Simulation summary

When CsCl-type AgCl is calculated with r2SCAN+rVV10, without spin-orbit coupling, over all directions, the average electron effective mass is 0.23 m0. When AgCl (Fm-3m) is measured, the electron mass is 0.41 m_e (polaron).
When Ba4YBi2TaO12 (space group P2/m, no. 10) is calculated with DFT-r2SCAN, the energy above the convex hull of competing phases is 14 meV/atom.
When Cd2SbAs (space group Pca21) (temperature: 300) is calculated with r2SCAN+rVV10, the maximum directional lattice thermal conductivity at 300 K from the Boltzmann transport equation with r2SCAN is 1.34 W/m·K, the r2SCAN-BTE orientationally averaged lattice thermal conductivity at 300 K in the isotopically pure limit is 1.13 W/m·K, the τ_4ph⁻¹/τ_tot⁻¹ for heat-carrying modes (r2SCAN-BTE, T = 300 K) is 15.0 %, the cutoff MFP giving half of the total lattice thermal conductivity at 300 K by the BTE with the r2SCAN meta-GGA is 73.9 nm, the BTE-calculated LTC along the a axis at 300 K using r2SCAN is 1.34 W/m·K and the lattice contribution to the thermal conductivity along b at 300 K (Boltzmann transport, r2SCAN meta-GGA) is 1.02 W/m·K.
When the (20-1) surface of Ag2In2Te3S (space group C2) is calculated with r2SCAN+rVV10, the surface energy per unit area is 0.44 J m⁻².
When CdGe2Se2 (space group P-3m1) is calculated with DFT-HSE06, the E_form is -0.34 eV atom⁻¹.
We ran G₀W₀@r2SCAN on InPa3N6 (space group Cmc21) and found that its computed E_g,dir − E_g (G0W0, no excitonic effects) is 0.12 eV.
When YSi3O (space group P-3m1) is calculated with DFT-r2SCAN, the atomic volume is 18.3 Å³ per atom.
We ran DFT-r2SCAN on ZrSnN2 (space group R3m) and found that its ρ is 5.97 g/cm³, its energy above the convex hull of competing phases is 299 meV/atom and its E_coh is 5.39 eV atom⁻¹.